Simulation summary

W$_3$MoSe$_8$ [P$\bar{6}$m2] | r²SCAN and r²SCAN+rVV10 | max. EO coefficient r$_{ij}$: 0.10 pm/V | maximum electro-optic figure of merit n³r: 5.54 pm/V | largest n³r divided by the dielectric constant along the field: 0.37 pm/V
Ag3VSeS3 [R3m] | r²SCAN and r²SCAN+rVV10 | max. EO coefficient r$_{ij}$: 1.30 pm/V | maximum electro-optic figure of merit n³r: 16.8 pm/V | largest n³r divided by the dielectric constant along the field: 2.83 pm/V
Sc$_3$AsO$_7$ [C222$_1$] | r2SCAN | max. EO coefficient r$_{ij}$: 1.47 pm/V | maximum electro-optic figure of merit n³r: 13.9 pm/V | largest n³r divided by the dielectric constant along the field: 0.61 pm/V
GeTaF$_7$ [P2$_1$] | r²SCAN and r²SCAN+rVV10 | max. EO coefficient r$_{ij}$: 8.06 pm/V | maximum electro-optic figure of merit n³r: 36.0 pm/V | largest n³r divided by the dielectric constant along the field: 2.92 pm/V
Cd$_2$Si$_2$AsP$_3$ [C2] | r2SCAN | max. EO coefficient r$_{ij}$: 4.07 pm/V | maximum electro-optic figure of merit n³r: 129 pm/V | largest n³r divided by the dielectric constant along the field: 10.3 pm/V
InAl2N3 [Cmc21] | r2SCAN | max. EO coefficient r$_{ij}$: 2.13 pm/V | maximum electro-optic figure of merit n³r: 25.2 pm/V | largest n³r divided by the dielectric constant along the field: 2.28 pm/V
Ca$_2$ZnAsP [Cmc2$_1$] | r2SCAN | max. EO coefficient r$_{ij}$: 1.26 pm/V | maximum electro-optic figure of merit n³r: 32.4 pm/V | largest n³r divided by the dielectric constant along the field: 1.94 pm/V
HgBeTe2 [Pmc21, #26] | r²SCAN and r²SCAN+rVV10 | max. EO coefficient r$_{ij}$: 7.44 pm/V | maximum electro-optic figure of merit n³r: 215 pm/V | largest n³r divided by the dielectric constant along the field: 15.5 pm/V